- S4Sc4SeTe in C2/m, monoclinic: HSE06+D3 average Sc-site bond length (first coordination sphere) 2.568 Å
- BrIOSc2 in C2/m, monoclinic: r2SCAN+D3(BJ) average Sc-site bond length (first coordination sphere) 2.119 Å
- BrClSc2Te2 in Cm, monoclinic: HSE06+D3 average Sc-site bond length (first coordination sphere) 2.499 Å
- CdO6Sc2Si in R3, rhombohedral, in the CdIn2SiO6 lattice: r2SCAN (remark: doubtful: the result may have an error that comes from the set-up or the analysis) average Sc-site bond length (first coordination sphere) 2.151 Å